Formula, Case, Theory, Remark, ⁹¹Zr Fermi contact term A_iso [MHz]
monoclinic zirconia, "Cl replacing O neighboring Si replacing Zr, charge 0, spin 1/2, on the O site with 3 Zr at a mean 2.09 Å, about C1 symmetry, nucleus: Zr with 7 O at 2.07 to 2.27 Å, 3.18 Å from the atom with the most spin", PBEsol on HSE06 geometries, "hardly checked against measurements for such a metal; this charge is never the stable one; much of the isotropic part may be the PAW potential's error; the isotropic part is numerically unsure by about 3 MHz; the orbital term is left out, and may be large; the isotropic part lacks core polarization", 22.4